Simulation summary

crystal, space group, functional, scandium electric field gradient (Vzz) [×10²¹ V/m²], Sc quadrupolar asymmetry parameter ηQ, magnitude of e²qQ/h at the Sc site [MHz], highest NQR transition frequency for Sc [MHz]
monoclinic ScPtF7, No. 14, r2SCAN, -2.53, 0.72, 13.5, 2.73